[r2SCAN ΔSCF on HSE06 geometries] HfO2/SiO2 gate stack on Si(001), added Sb atom (bonded to 1 O at 2.01 Å and 2 Si at 2.54 to 2.56 Å; 0.3 Å into the Si from the Si/SiO2 interface at the channel's upper face) at a Si dangling bond (backed by two Si and one O) with Sb in place of the Si (charge 0; 0.3 Å into the Si from the Si/SiO2 interface at the channel's upper face) in a stack (remark: atoms' shifts narrowly missed their lab check; one small model of the interface): difference of the Sb 3d binding energy from that of gaseous SbH3 (the solid's counted from the valence band maximum of Si, and the gas's from the vacuum level) = -7.17 eV